DFT results

Formula	Space group	System	Theory	Result
BaCuLaTe$_3$	Pnma	at 300 K	r²SCAN+rVV10	phonon thermal conductivity (κ$_{ph}$) 1.2 W/(m·K); isotopically pure lattice thermal conductivity 1.2 W/(m·K); lattice thermal conductivity κ$_L$ for 100 nm grains 0.96 W/(m·K); phononic thermal diffusivity 0.95 mm²/s; C$_V$ 1.22 MJ/(m³ K); heat-capacity-weighted relative anharmonic linewidth (% of phonon frequency) 3.1
half-Heusler NbRuSb	F-43m	at 300 K	DFT (r2SCAN)	50% quantile of the κ$_L$-weighted phonon frequency distribution 85 1/cm; 90% quantile of the κ$_L$-weighted phonon frequency distribution 181 1/cm